First-principles data

Q: What does HSE12s give for the (010) surface plane of Ba1 Cu1 La1 S3 (No. 11) (8.1 Å film)?
A: The computed direct band gap is 2.583 eV.

Q: What does PET-OMat-S (machine-learned potential) give for the (100) surface plane of Ca1 Mg1 Sb1 (No. 139) (4.4 Å film)?
A: The E_surf is 0.7 J/m².

Task: estimate the HISS result for a (010)-cut slab of Ga1 In2 Mg3 (about 14 Å thick ({110} on the underlying tetragonal axes), with Ge for the outermost Ga).
Answer: computed band gap 0.0 eV

Task: estimate the PBEsol result for Lu1 Nb1 O4 (No. 141).
Answer: median of the optical transition energies 8.033 eV and hole effective mass (harmonic mean over directions) 1.452 m0

Q: What does PBEsol give for Mg_Ti in Ti1 V3 (No. 225) (1 in 8)?
A: The mean density of states in a window of roughly ±0.4 eV centred on EF is 1.665 states/eV per atom.

Q: What does BLYP give for Sr2NiGe (R3m)?
A: The mean density of states in a window of roughly ±0.4 eV centred on EF is 0.790 states/eV per atom.

Q: What does r2SCAN-L give for a neutral Nb-on-Mo antisite in NbWMo2Si8 (I4/mmm) (24-atom cell, from the pure elements)?
A: The defect formation energy is 0.1 eV.

Task: estimate the r2SCAN+rVV10 result for a 2D form of FeOCl-type ZrNCl (3 layers).
Answer: E_vac − E_CBM 4.5 eV

Task: estimate the PBEsol result for the (110) surface plane of Co1 Ni1 Si1 (No. 62) (7.3 Å film).
Answer: E_vac − EF 4.8 eV

Q: What does MACE-MPA-0 (machine-learned potential) give for the (100) surface plane of Cs2 O4 U1 (No. 139) (8.7 Å film)?
A: The E_surf is 0.5 J/m².

Q: What does r2SCAN give for a neutral Zr vacancy (next to 5 Ni, 7 V and 4 Zr) in ZrVNi (Amm2) (36-atom cell, from the pure elements)?
A: The defect formation energy is 3.2 eV.

Task: estimate the HSE06 result for the (100) surface plane of Li2 Se4 Sn1 Sr1 (No. 121) (7.0 Å film).
Answer: valence band maximum below the vacuum level 6.9 eV

Q: What does HSE06 give for Co1 La2 Ni1 O5 (No. 2)?
A: The highest spin moment of any atom is 2.606 μ_B.

Task: estimate the GAM result for neutral Pd_La in In1 La1 Pd1 (No. 157) (27-atom cell).
Answer: mean density of states in a window of roughly ±0.4 eV centred on EF 0.762 states/eV per atom

Task: estimate the PBEsol result for the (10-10) surface plane of Ga1 O3 Si1 (No. 162) (8.1 Å film).
Answer: valence band maximum below the vacuum level 7.4 eV

Q: What does PET-MAD-S 1.6 (machine-learned potential) give for ordered Ca2IrRhAl0.5Ga0.5 (No. 5)?
A: The aggregate shear-wave velocity VS is 2.424 km s⁻¹ and the θD from elastic constants is 294.8 K.

Q: What does rVV10 give for neutral O_i in O8 Rb1 (No. 123) (36-atom cell, O-rich) (remark: doubtful: a missing or small moment may come from starting with too little spin, or none)?
A: The defect formation energy is 2.1 eV.

Q: What does HISS give for the (11-20) surface plane of Co1 O6 Se1 Sr1 (No. 149) (4.9 Å film)?
A: The highest spin moment of any atom is 1.862 μ_B.

Q: What does r2SCAN give for the (110) surface plane of Cs1 Rb1 Te3 (No. 36) (13.7 Å film)?
A: The E_surf is 0.2 J/m².

Q: What does HSE06 give for Bi2 Ca1 O4 (No. 12)?
A: The computed direct band gap is 3.198 eV.

Task: estimate the r2SCAN+D3(BJ) result for Nb1 S8 Sn3 (No. 156).
Answer: lattice parameter a 3.593 Å and c-axis length 23.86 Å

Task: estimate the HISS result for Ba4 Cu3 (No. 12).
Answer: computed band gap 0.0 eV

Q: What does PBEsol give for Ir_Co in Co1 Mn6 Pt1 (No. 123) (1 in 4) (remark: doubtful)?
A: The mean density of states in a window of roughly ±0.4 eV centred on EF is 0.861 states/eV per atom, the spin polarization near EF is -6.47 %, the cell spin magnetic moment is 8.998 μ_B and the highest spin moment of any atom is 2.600 μ_B.

Task: estimate the r2SCAN+D4 result for Cd_Tl in K1 O2 Tl1 (No. 166) (1 in 13).
Answer: cell spin magnetic moment 1 μ_B and highest spin moment of any atom 0.131 μ_B

Task: estimate the r2SCAN result for the (100) surface plane of Al6 Co2 Ni3 Pt1 (No. 10) (6.1 Å film).
Answer: mean nearest-neighbor separation 2.473 Å, vertical distance between the film's topmost and bottommost nuclei 4.438 Å and smallest interatomic separation 2.430 Å

Task: estimate the HSEsol result for the (0001) surface plane of Ga2 Mn2 Si1 (No. 164) (10.0 Å film).
Answer: computed band gap 0.0 eV

Task: estimate the PBEsol result for the (10-10) surface of CoAuCu4Sn6 (P-3m1) (10.6 Å film).
Answer: E_vac − EF 4.3 eV

Q: What does r2SCAN give for the (100) surface plane of S1 Se5 Sn5 (No. 12) (18.3 Å film)?
A: The mean nearest-neighbor separation is 2.747 Å, the vertical distance between the film's topmost and bottommost nuclei is 17.16 Å and the smallest interatomic separation is 2.620 Å.

Q: What does r2SCAN give for Ru_Ge in phenacite-type Ge3N4 (1 in 12)?
A: The lattice parameter a is 8.021 Å, the c-axis length is 3.098 Å, the average distance from the dopant site to its 4 nearest neighbors is 1.926 Å and the change in cell volume per atom is 0.742 %.

Q: What does r2SCAN+D3(BJ)+SOC give for Ag1 Ba4 Rh2 (No. 122)?
A: The mean density of states in a window of roughly ±0.4 eV centred on EF is 0.485 states/eV per atom.

Task: estimate the HSE06 result for neutral V_N in N1 W1 Zr1 (No. 129) (24-atom cell).
Answer: mean density of states in a window of roughly ±0.4 eV centred on EF 0.564 states/eV per atom

Task: estimate the HSE06 result for the (100) surface plane of S3 Sr1 (No. 113) (13.3 Å film).
Answer: computed direct band gap 2.454 eV